HSE06-D3(BJ)//r2SCAN+rVV10 gives the etch step (*O)3Si(OH) + HF(g) + HF(g) → (*O)2SiF(OH) + *OH + HF(g) (HF breaking the Si-O back bond, with a second HF as the proton's relay) on α-cristobalite SiO2(101) with 4.9 single Si-OH groups per nm² (periodic surface cell, 1.63 nm² in area) (remark: not checked against measurements; a better way to the gas may need less) a desorption energy (E_des) of the gas-phase product of 0.55 eV. transition-state theory on r2SCAN+rVV10 predicts that the reaction O-H* + HfCp2Me2 → O-Hf(C5H5)Me2* + CpH (HfCp2Me2 = bis(cyclopentadienyl)dimethylhafnium) at a full inhibitor layer of butanethiol (bound by BuSH + OH* → C4H9S* + H2O; 3.3 per nm²) on a-HfO2 with a surface OH coverage of 6.7 per nm² (at a gas pressure of 10 Pa, in a 1.19 nm² simulation cell) (remark: not checked against measurements; a surface atom is drawn up, over an unknown barrier; an unconfirmed saddle; one patch of a glass that a learned potential made; the separated products may be too high; with estimated vibrations) has a log10 of the net rate per site in s⁻¹ at 150 °C, ignoring competing reactions of -29.0, a log10 of the net rate per site in s⁻¹ at 250 °C, ignoring competing reactions of -24.0 and a log10 of the net rate per site in s⁻¹ at 350 °C, ignoring competing reactions of -20.5. LAK on r2SCAN geometries gives an O atom (bonded to 1 In, 2 Ga and 1 Zn at 1.89 to 2.27 Å) in amorphous InGaZnO4 with a low mass density of 4.75 g cm⁻³ (non-defective cell, melt-quench realization 3) (remark: such values missed their lab check; a learned potential made the glass) a C_Q (e²qQ/h) of ¹⁷O of -3.18 MHz. transition-state theory on optB88-vdW//r2SCAN+rVV10 predicts that the reaction pyridine → C5H4N* + H* (by C-H scission) on bare Mo(110) surface (at a gas pressure of 10 Pa, in a 1.12 nm² simulation cell) (remark: r2SCAN+rVV10 missed its lab check on sticking probabilities; assumes that the H is carried off) has a log10 of the net rate per site in s⁻¹ at 150 °C, ignoring competing reactions of 4.4, a log10 of the net rate per site in s⁻¹ at 250 °C, ignoring competing reactions of 4.4, a log10 of the net rate per site in s⁻¹ at 350 °C, ignoring competing reactions of 4.4 and a log10 of the net rate per site in s⁻¹ at 450 °C, ignoring competing reactions of 4.3. r2SCAN+rVV10//rev-vdW-DF2 gives the reaction Ru(EtCp)(dmpd)* → Ru(dmpd)* + (EtCp)* on Ru(0001) precovered with 7.5 O per nm² (1.59 nm² cell, dmpd: 2,4-dimethylpentadienyl) (remark: the same calculation in rev-vdW-DF2 missed its lab check on clean surfaces' barriers; DFT didn't follow the whole path; the clean surface's value is doubtful; it binds differently on the clean surface) a change in transition-state energy from the clean surface, with both energies relative to the gas of 0.73 eV. HISS + transition-state theory with a kT/h prefactor gives the nitrogen dangling bond with two Ga and one Al back-bond neighbors near the interface between Al2O3 and Al0.25Ga0.75N(0001) (1.1 Å into the Al0.25Ga0.75N from interface 2, the N face, (000-1), of Al0.25Ga0.75N against Al2O3, total charge 0, reaction: N-H + H′2 → N-H′ + HH′) (remark: one path at one site in one model; not checked against measurements) a log10 of the ZPE-corrected forward rate constant in s⁻¹ at 125 °C of -22.3, a log10 of the ZPE-corrected forward rate constant in s⁻¹ at 400 °C of -7.7, a log10 k_−1 (k_−1 in s⁻¹, reverse step, ZPE-corrected) at 125 °C of -22.3 and a log10 k_−1 (k_−1 in s⁻¹, reverse step, ZPE-corrected) at 400 °C of -7.7. r2SCAN gives an In atom (neighbours O at 2.15, 2.16, 2.18, 2.19 and 2.24 Å; nearest metal Zn at 3.00 Å; 3.81 Å from the defect) at an O vacancy (charge +1; the missing O was bonded to 3 In and 1 Zn; nearest metals In at 1.8 Å, In at 2.2 Å, Zn at 2.2 Å, In at 2.8 Å and In at 3.6 Å) in a-InZnO (In:Zn = 2:1) (remark: not checked against measurements; a learned potential made the glass; it may ionize in a larger cell; this method's Ga and In couplings were 30 to 70% too small in two measured radicals; the isotropic part lacks core polarization; this form is never the stable one in HSE06) an isotropic hyperfine parameter a for In-115 of 85.9 MHz, a principal hyperfine parameter A_ii of ¹¹⁵In (smallest in magnitude) of 84.8 MHz, an intermediate-magnitude principal value of the ¹¹⁵In hyperfine tensor of 85.2 MHz and a principal ¹¹⁵In hyperfine coupling constant of greatest magnitude of 87.8 MHz. r2SCAN+rVV10 gives the reaction SbH3(g) → SbH2* + H* (dissociative adsorption) at neighbouring atoms of two dimers in one row (bare Si and bare Si) on otherwise H-terminated Si(001)-(2×1) (slab model with a 2.36 nm² lateral cell) an interatomic distance of the newly created Sb-Si bond in the reaction product of 2.59 Å and an interatomic distance of the newly created H-Si bond in the reaction product of 1.49 Å.